Computed values

[r2SCAN] orthorhombic BPd6 (Fddd, orthorhombic): reflectivity at 450 nm = 57 %, reflectivity at 550 nm = 60 %, reflectivity at 633 nm = 63 %, reflectivity at 650 nm = 64 %
[r2SCAN+U] Li2NiP2O7 (P21): 3d-projected electron count per Ni site in the occupied bands = 8.2, barycentre of the filled part of the Ni 3d band referenced to the valence band edge E_v = -2.08 eV, 3p-projected electron count per P site in the occupied bands = 1.1, barycentre of the filled part of the P 3p band referenced to the valence band edge E_v = -5.42 eV, 2p-projected electron count per O site in the occupied bands = 5.1, barycentre of the filled part of the O 2p band referenced to the valence band edge E_v = -3.05 eV
[r2SCAN] triclinic Cs4H4Te2O10·10H2O (P-1, triclinic): 5p-projected electron count per Te site in the occupied bands = 1.3, barycentre of the filled part of the Te 5p band referenced to the valence band edge E_v = -4.92 eV, 2p-projected electron count per O site in the occupied bands = 5.0, barycentre of the filled part of the O 2p band referenced to the valence band edge E_v = -2.53 eV
[r2SCAN] Sc2Pd3 (Cmcm): ε_2 at 0.5 eV excluding the intraband (Drude) term = 78, ε_2 at 0.75 eV excluding the intraband (Drude) term = 44, ε_2 at 1 eV excluding the intraband (Drude) term = 27, ε_2 at 1.25 eV excluding the intraband (Drude) term = 15, ε_2 at 1.5 eV excluding the intraband (Drude) term = 10, ε_2 at 2 eV excluding the intraband (Drude) term = 8.5